Au3Sc4Sn (#166), aluminum-on-tin substitution (AlSn), substituted fraction x = 1/4 / r2SCAN / density of states N(E) averaged over approximately E_F ± 0.4 eV 0.711 states/eV per atom